Calculated properties

[PBEsol] rhombohedral BaTiO₃, P = 5 GPa: relative change in volume ΔV/V0 = -3.426 %
[PBEsol] layered LiCoO₂ (space group R3̄m), P = 10 GPa: relative change in volume ΔV/V0 = -5.522 %
[PBEsol] BaMg₂Sb₂ (space group P3̄m1), P = 3 GPa: relative change in volume ΔV/V0 = -6.379 %
[PBEsol] Ti2CGe MAX phase (space group P63/mmc), at 3 GPa: relative change in volume ΔV/V0 = -1.715 %
[PBEsol] tetragonal TiH₂, P = 2.5 GPa: relative change in volume ΔV/V0 = -1.614 %
[r2SCAN] hcp Cd, P = 3 GPa: relative change in volume ΔV/V0 = -5.118 %
[PBEsol] hcp Re (space group P63/mmc), at 4 GPa: relative change in volume ΔV/V0 = -0.970 %
[PBEsol] Nb₂C (space group P3̄m1), P = 3 GPa: relative change in volume ΔV/V0 = -1.243 %